Simulation summary

formula & symmetry & case & method & remark & E$_{vac}$ − E$_{VBM}$ [eV] & experiment \\
\hline
2H-WSSe & - & nanosheet, 1-layer & LDA & doubtful & 5.33 & - \\
wurtzite CdS & #186 & (11$\bar{2}$0) facet, film thickness 4.2 Å & PBE0@PBE & - & 7.22 & CdS (P63mc): ionisation energy = 7.21 eV \\
ZrSe$_{2}$ & - & nanosheet & PBEsol & - & 5.53 & - \\
MoSSe & #186 & nanosheet, 3-layer slab & HSE06@PBE & doubtful & 3.99 & - \\
Sc3AlN4 & C2/m & (010) surface, 7.7 Å film & PBEsol & - & 3.49 & - \\
Hf2TiS6 & C2/m & sheet, 1 layer & PBE+D3(BJ) & - & 6.12 & - \\
Na$_{3}$BiO$_{4}$ & #121 & (100) facet, film thickness 7.9 Å & r2SCAN & - & 6.12 & - \\
AlN & #216 & (110) facet, film thickness 9.3 Å & LDA & - & 5.96 & AlN (P63mc): ionisation energy = 9.5 eV (air-exposed epitaxial film, unchanged after sputter and anneal, synchrotron ARUPS) \\
Al$_{3}$PAs$_{2}$ & #156 & (11$\bar{2}$0) facet, film thickness 4.0 Å & r2SCAN+D3(BJ) & - & 6.07 & - \\
Sb$_{2}$STe$_{2}$ & #160 & nanosheet, 2-layer slab & LDA & doubtful & 4.49 & - \\
SiS2 & P42/nmc & sheet, 2 layers & LDA & - & 5.74 & - \\
PbBr2 & Pnma & sheet, 1 layer & HSE06@PBE & - & 7.59 & - \\